Computed values

formula; space group; method; result; experiment
Hf₃Ti₂Ga₄; P6₃/mcm; DFT-r2SCAN; "density 9.48 g/cm³; energy above competing phases 55 meV/atom; cohesive energy 4.94 eV/atom; states at Fermi level 0.68 per eV per atom"; -
NiAs-type TiSb; -; DFT-PBE; "density 6.34 g/cm³; energy above competing phases 22 meV/atom; cohesive energy 4.46 eV/atom; states at Fermi level 0.95 per eV per atom"; -
SbCl₃; Pnma; r2SCAN+rVV10; "density 3.35 g/cm³; cohesive energy 2.78 eV/atom"; density 3.14 g/cm³ (orthorhombic, 298 K), cohesive energy 2.61 eV per atom (heats of formation)
Os₂CoGe; I4/mcm; DFT-r2SCAN; energy of formation 0.34 eV/atom; -